DFT results

compound	space group	system	method	remark	activation energy for net-transport (non-tracer) diffusion of Re along the c axis at 300 °C [eV]	log10 of the mass-transport (non-tracer) diffusion coefficient of Re along the c axis in cm²/s at 100 °C	log10 of the mass-transport (non-tracer) diffusion coefficient of Re along the c axis in cm²/s at 300 °C	log10 of the mass-transport (non-tracer) diffusion coefficient of Re along the c axis in cm²/s at 400 °C
Re2Al	I4/mmm	stoichiometric composition	RPBE + transition-state theory with r²SCAN vibrations	the same calculation in r2SCAN missed its lab check on diffusion in compounds; the path's top is no true saddle, so the barrier is a little low; a lower path may exist	5.93	-79.1	-51.1	-43.4